First-principles data

BaAg8S5 [P21/m] was studied in r²SCAN, where its linear pressure coefficient of Eg equals -1.1 meV/GPa, its calculated hydrostatic deformation potential of the gap (dE_g/dlnV) equals 0.06 eV, its calculated direct band gap deformation potential ∂Eg,dir/∂ln V equals -0.16 eV and its bulk modulus B equals 52.2 GPa.
Within r²SCAN, Mg2OSe [#59] is found to have a mean atoms-in-molecules (AIM) basin volume for Mg of 5.3 Å3, a mean atoms-in-molecules (AIM) basin volume for O of 15.9 Å3 and a mean atoms-in-molecules (AIM) basin volume for Se of 33.7 Å3.